r2SCAN+rVV10 run on TlAlTe2 [C2/m] finished: volume per atom = 32 Å3/atom
r2SCAN+rVV10 run on TbErCl6 [C2] finished: in-plane m_e* = 1.3 mₑ, conduction-band density-of-states effective mass = 1.8 mₑ, effective density of states at the conduction band edge at 300 K = 6.2e+19 per cm³, energy distance from the lowest conduction band to the next = 0.08 eV, hole mass = 2.0 mₑ, m_h* (∥ layers) = 4.8 mₑ